Simulation summary

LDA (VWN) gives MnTe<sub>2</sub> in Fd-3m a magnetic moment of 1.0 Bohr magnetons per atom.
MACE-MPA-0 (machine-learned potential) predicts that Al<sub>4</sub>W<sub>5</sub> in I4/mmm (remark: without LO-TO splitting) has a top zone-centre optical mode of 292 cm-1.